First-principles data

rutile-type calcium dibromide (uniaxial strain ∥ [110]: +1%) was studied in DFT-PBEsol, where its hole conductivity effective mass (directional harmonic mean) equals 1.640 m_e, its strain energy per atom equals 0.421 meV per atom and its uniaxial stress (tension positive) equals 0.456 GPa.